DFT results

crystal & space group & system & theory & ⟨m_h*⟩ (HSE06) [m₀] & lab value \\
\hline
HfZnN2 & P3m1 & carriers: holes & HSE06 with spin-orbit coupling where it matters, averaged at 300 K, over all directions & 0.59 & - \\
zinc-blende AlSb & - & - & HSE06 with spin-orbit coupling where it matters, averaged at 300 K, over all directions & 0.38 & hole mass 0.39 m_e \\
SrMgSbF & R-3m & - & HSE06 with spin-orbit coupling where it matters, averaged at 300 K, over all directions & 0.47 & - \\
TlGeCl3 & P21/m & - & HSE06 with spin-orbit coupling where it matters, averaged at 300 K, over all directions & 1.73 & - \\
Be2ZnMgTe4 & Pc & carriers: holes & HSE06 with spin-orbit coupling where it matters, averaged at 300 K, over all directions & 0.53 & - \\
Sn2MgAg2Cl8 & C2/m & - & HSE06 with spin-orbit coupling where it matters, averaged at 300 K, over all directions & 2.40 & - \\
Mg3ZnBeTe5 & P21 & carriers: holes & HSE06 with spin-orbit coupling where it matters, averaged at 300 K, over all directions & 0.80 & - \\
AlSiCN & Pmc21 & carriers: holes & HSE06 with spin-orbit coupling where it matters, averaged at 300 K & 0.84 & - \\
BeTe & F-43m & - & HSE06 with spin-orbit coupling where it matters, averaged at 300 K, over all directions & 0.37 & - \\
SnAgBr3 & R3c & - & HSE06 with spin-orbit coupling where it matters, averaged at 300 K, over all directions & 1.18 & - \\
BeMgSe2 & I-42d & - & HSE06 with spin-orbit coupling where it matters, averaged at 300 K, over all directions & 0.86 & - \\
BeCuAgGeS4 & I-4 & - & HSE06 with spin-orbit coupling where it matters, averaged at 300 K, over all directions & 1.24 & - \\
In2MgTe4 & I-4 & - & HSE06 with spin-orbit coupling where it matters, averaged at 300 K, over all directions & 0.64 & - \\
BeZnMg2Te4 & Pc & - & HSE06 with spin-orbit coupling where it matters, averaged at 300 K, over all directions & 0.75 & - \\
Tl3AsO3 & R3m & - & HSE06 with spin-orbit coupling where it matters, averaged at 300 K, over all directions & 0.87 & - \\
InGaP2 & Pmc21 & - & HSE06 with spin-orbit coupling where it matters, averaged at 300 K, over all directions & 0.50 & - \\
BeZn2MgTe4 & Pmn21 & carriers: holes & HSE06 with spin-orbit coupling where it matters, averaged at 300 K, over all directions & 0.55 & - \\
BeZnS2 & Pmn21 & - & HSE06 with spin-orbit coupling where it matters, averaged at 300 K, over all directions & 0.72 & - \\
Ag2BaGeS4 & I-42m & - & HSE06 with spin-orbit coupling where it matters, averaged at 300 K, over all directions & 0.56 & - \\
Mg6ZnAlSbTe7 & Pmn21 & - & HSE06 with spin-orbit coupling where it matters, averaged at 300 K, over all directions & 0.39 & - \\
AlGa3N4 & Pmn21 & carriers: holes & HSE06 with spin-orbit coupling where it matters, averaged at 300 K, over all directions & 1.61 & - \\
Be2SeS & P63mc & carriers: holes & HSE06 with spin-orbit coupling where it matters, averaged at 300 K, over all directions & 0.50 & - \\
Al3AsS3 & Pmn21 & - & HSE06 with spin-orbit coupling where it matters, averaged at 300 K, over all directions & 0.42 & - \\
ZrCu4Te4 & I-42m & - & HSE06 with spin-orbit coupling where it matters, averaged at 300 K & 1.07 & - \\